Zn3S2Se (Cm), under +1.2% of biaxial strain in the (11-20) plane ({110} on the underlying cubic axes) | DFT-PBE | lattice constant a 6.869 Å | lattice constant b 3.878 Å | lattice constant c 9.722 Å